{"compound": "YSc4In15", "space_group": "P4/mmm", "method": "r²SCAN", "L* value": 87, "redness (a*)": -1, "CIELAB b*": 7, "chroma C*": 7}
{"compound": "pyrochlore Sm2Ru2O7", "method": "r²SCAN", "highest spin magnetic moment μ_spin in any atom-centred sphere with 4f moments left out [μ_B]": 1.17, "ΔE (lowest non-altermagnetic order minus lowest altermagnetic order) [meV per magnetic atom]": -0.2}
{"compound": "NH4Y(C2O4)(SO4)·H2O", "space_group": "P21/c", "method": "r²SCAN + spin-orbit coupling", "r2SCAN band gap with spin-orbit coupling [eV]": 3.92}
{"compound": "Ga4 Ir2 Mn1", "space_group": "R-3m", "method": "r²SCAN", "remark": "metallic, and in good metals electrons carry most of the heat", "K/G": 2.89, "longitudinal acoustic velocity [km s⁻¹]": 4.62, "transverse elastic wave velocity vt [km s⁻¹]": 2.25, "mean acoustic wave velocity [km s⁻¹]": 2.53, "Debye temperature [K]": 304, "amorphous limit of the lattice thermal conductivity [W/(m K)]": 0.83}
{"compound": "Nb1 Pd1 V1", "space_group": "P-1", "method": "r²SCAN", "elastic modulus c11 [GPa]": 296, "elastic modulus c12 [GPa]": 136, "elastic modulus c13 [GPa]": 143, "elastic modulus c22 [GPa]": 275, "elastic modulus c23 [GPa]": 159, "elastic modulus c33 [GPa]": 308}
{"compound": "Cl1 Hg1 La1 O2", "space_group": "P21/m", "method": "r²SCAN", "average La Bader charge [e]": 2.19, "average Hg Bader charge [e]": 0.92, "average O Bader charge [e]": -1.18, "average Cl Bader charge [e]": -0.75}
{"compound": "B1 Ba1 Bi1 O4", "space_group": "C2/m", "method": "r²SCAN", "electron effective mass along a direction 2° from the reciprocal axis c* [mₑ]": 0.47, "effective mass of electrons along the crystallographic b axis [mₑ]": 1.1, "me* at 2° from a [mₑ]": 1.6}
{"compound": "Cu2 Mn1 Te4 Zn1", "space_group": "I-42m", "method": "r²SCAN+rVV10", "plasma energy [eV]": 2.80, "rms band velocity at the Fermi level [×10⁵ m/s]": 3.93, "figure of merit ρ0λ [×10⁻¹⁶ Ω m²]": 30.2, "min. plasma freq. [eV]": 2.77, "largest intraband plasma frequency [eV]": 2.85, "ρλ along the most favorable axis [×10⁻¹⁶ Ω m²]": 29.7}
{"compound": "B2 YbRh", "method": "r²SCAN", "L* value": 77, "redness (a*)": 2, "CIELAB b*": 7, "chroma C*": 7}
{"compound": "F3 Fe2 O1", "space_group": "Imma", "method": "r²SCAN+U", "width of the fully spin-polarized energy window below the VBM [eV]": 1.27, "CBM offset between the two spin channels [eV]": 2.56}
{"compound": "Co1 Mo1 Nb2", "space_group": "P4/mmm", "method": "r²SCAN", "imaginary part of the interband dielectric function at 3 eV": 23, "imaginary part of the interband dielectric function at 5 eV": 13}
{"compound": "C2 Tm1 W1", "space_group": "Pnma", "method": "r²SCAN", "intensity reflection coefficient at 450 nm [%]": 44, "intensity reflection coefficient at 550 nm [%]": 48, "intensity reflection coefficient at 633 nm [%]": 48, "intensity reflection coefficient at 650 nm [%]": 48}
{"compound": "Cl6 Sb1 Tl1", "space_group": "C2/c", "method": "r²SCAN+rVV10", "hole effective mass along the a axis [mₑ]": 4.5, "hole eff. mass (b direction) [mₑ]": 7.7, "effective mass of holes along c* [mₑ]": 11}
{"compound": "As1 In1 Pd6", "space_group": "P4/mmm", "method": "r²SCAN", "magnitude of CQ(As) [MHz]": 6.91, "highest zero-field quadrupole resonance frequency of the As nuclei [MHz]": 3.45}
{"compound": "Ag1 Ca1 In4", "space_group": "Cmcm", "method": "r²SCAN", "ρλ product along the least favorable axis [×10⁻¹⁶ Ω m²]": 30.3}
{"compound": "Bi3 Np1 Rb3 S8", "space_group": "R-3m", "method": "r²SCAN+rVV10", "cell volume per atom [A^3/atom]": 30}